Simulation summary

Within AM05, substitutional lead on the aluminum site in Ga$_2$AlPAs$_2$ (space group C2, no. 5) (1 in every 6 substituted) (remark: doubtful: it includes the strain energy of another functional's geometry) is found to have a substitution energy E$_{sub}$ of 2.02 eV.

W2Ru3Ir3 (space group Pm) was studied in HSE06, where its average DOS within approximately ±0.4 eV of the Fermi level equals 0.325 states/eV per atom.

The (100) surface of Ba2CdSb2 (space group Cmc21) (4.9 Å film) was studied in HSE06, where its electron affinity (EA) equals 1.39 eV.

Substitutional phosphorus on the carbon site (next to 6 Ti) in Zr$_2$WTi$_2$C$_5$ (space group R$\bar{3}$m, no. 166) (1 in every 20 substituted) was studied in r2SCAN+SOC (remark: doubtful: it includes the strain energy of another functional's geometry), where its substitution energy E$_{sub}$ equals 0.44 eV.

Cu substituting for Ti in Ti2C (space group I41/amd) (1 in 16) was studied in PET-OMat-S (machine-learned potential), where its substitution energy E$_{sub}$ equals 2.35 eV.

Substitutional platinum on the palladium site in Heusler ScPd$_2$In (1 in every 16 substituted) was studied in HSE06, where its substitution energy E$_{sub}$ equals -0.28 eV.

Within rMS-RPBEl, a neutral aluminum antisite on the lanthanum site in LaIrAl (space group Pnma, no. 62) (supercell size: 24 atoms, reference: pure elements) (remark: doubtful: it includes the strain energy of another functional's geometry) is found to have a formation energy of 1.18 eV.

Within rev-vdW-DF2, Cd$_4$P$_7$Te (space group P1, no. 1) (small pair separation) (remark: doubtful: it includes the strain energy of another functional's geometry) is found to have a defect pairing energy (negative when pairing is favourable) of -1.327 eV.

Within GGA-PBEsol, a (100) slab of CoPt$_2$ (space group I4/mmm, no. 139) (4.0 Å thick film) is found to have an E$_{vac}$ − E$_F$ of 4.98 eV.

The (010) surface of YHOSe (space group P21/m) (9.9 Å film) was studied in GGA-PBEsol, where its E$_{surf}$ equals 0.71 J m-2.

LiAuS2 (space group C2/m) was studied in GGA-PBEsol, where its formation enthalpy equals -0.52 eV atom⁻¹.

Within r2SCAN+rVV10, a (110) slab of CaIr$_2$Sn$_2$ (space group P4/nmm, no. 129) (4.4 Å thick film) is found to have an E$_{vac}$ − E$_F$ of 3.90 eV.

Hf3AlN (space group Cmcm) was studied in vdW-DF3-opt2, where its average DOS within approximately ±0.4 eV of the Fermi level equals 0.523 states/eV per atom.

Within mBEEF, the (010) surface of In2Al3As5 (space group Cm) (4.1 Å film) is found to have an electron affinity (EA) of 3.69 eV.

Within r²SCAN, Cd substituting for Au in AuAg (space group P-6m2) (12.5% Cd) is found to have a unit cell dimension a of 2.905 Å, a unit-cell parameter c of 4.804 Å, an average distance from the dopant site to its 12 nearest neighbors of 2.925 Å and a relative variation of the volume per atom of 0.903 %.

Within HSE06, substitutional cadmium on the aluminum site (next to 5 Al, 4 Ni, 4 Ru and 1 Ti) in TiRu$_2$NiAl$_2$ (space group P4mm, no. 99) (1 in every 8 substituted) is found to have a substitution energy E$_{sub}$ of 2.38 eV.

Substitutional cobalt on the platinum site (site 5 of 6) in Pt$_6$Pd$_4$Si$_5$ (space group C2, no. 5) (1 in every 12 substituted) was studied in r2SCAN+rVV10 (remark: doubtful: it includes the strain energy of another functional's geometry), where its substitution energy E$_{sub}$ equals 0.87 eV.

A sheet of InSbSeTe2 was studied in r²SCAN (remark: doubtful), where its electron affinity (EA) equals 4.86 eV.

Substitutional barium on the strontium site (site 1 of 2) in Sr$_8$Sb$_5$Te (space group I$\bar{4}$, no. 82) (1 in every 16 substituted) was studied in HSE06, where its average DOS within approximately ±0.4 eV of the Fermi level equals 0.497 states/eV per atom.

Within HSE12s, a (100) slab of Sc$_2$Cu$_2$Zn$_3$ (space group C2/m, no. 12) (12.5 Å thick film) is found to have a theoretical bandgap energy of 0.00 eV.

Within LDA, Cd substituting for Ag in Zr2AgIn (space group P4/mmm) (1 in 8) is found to have an average DOS within approximately ±0.4 eV of the Fermi level of 0.819 states/eV per atom.

Within HISS, a (10$\bar{1}$1) slab of LaAg$_8$Te$_6$ (space group R$\bar{3}$, no. 148) (12.6 Å thick film) (remark: doubtful: it includes the strain energy of another functional's geometry) is found to have an E$_{surf}$ of 0.29 J m-2.

Substitutional germanium on the gallium site (site 2 of 2) in InGa$_2$Al$_3$Sb$_6$ (space group Cm, no. 8) (1 in every 6 substituted) was studied in mBEEF (remark: doubtful: it includes the strain energy of another functional's geometry), where its substitution energy E$_{sub}$ equals 1.01 eV.

Within HSE06, substitutional iron on the chromium site (site 2 of 2) in RbCrCl$_3$ (space group C2/c, no. 15) (1 in every 8 substituted) (remark: not the ground state) is found to have a substitution energy E$_{sub}$ of 0.42 eV.

Within GGA-PBEsol, a (110) slab of TaIrSi (space group Pnma, no. 62) (8.1 Å thick film) is found to have an E$_{vac}$ − E$_F$ of 4.57 eV.

Within BEEF-vdW, a (010) slab of GeSiCSn (space group Pmm2, no. 25) (16.9 Å thick film) is found to have an E$_{vac}$ − E$_F$ of 4.67 eV.

Within r²SCAN, substitutional cobalt on the iron site (site 1 of 2) in ε′-FeH (25% Co-doped) is found to have a unit cell dimension a of 2.631 Å, a unit-cell parameter c of 8.856 Å, an average distance from the dopant site to its 6 nearest neighbors of 1.793 Å and a relative variation of the volume per atom of -2.806 %.

Within r2SCAN+SOC, a neutral tin-site vacancy in BaAu$_2$SnSb (space group I$\bar{4}$m2, no. 119) (supercell size: 25 atoms, reference: pure elements) (remark: doubtful: it includes the strain energy of another functional's geometry) is found to have a formation energy of 0.35 eV.

A (0001)-oriented film of Ca$_3$Mg$_4$Y$_2$ (approximately 10 Å thick, indexed in the ordered unit cell, with Ba on the outermost Ca sites) was studied in r²SCAN, where its average DOS within approximately ±0.2 eV of the Fermi level equals 1.096 states/eV per atom.

Within GGA-PBEsol, Ag$_3$Cu$_2$ (space group P4/nmm, no. 129) is found to have a formation enthalpy of 0.03 eV atom⁻¹.

Within HSE06, a (11$\bar{2}$0) slab of BaMoF$_6$ (space group R$\bar{3}$, no. 148) (15.9 Å thick film) (remark: doubtful: the result may owe much to the strain of another method's geometry) is found to have an electron affinity (EA) of 5.45 eV.

Within HSE06, a (100) slab of Cu$_2$InAlTe$_4$ (space group I$\bar{4}$, no. 82) (15.2 Å thick film) is found to have an E$_{surf}$ of 0.59 J m-2.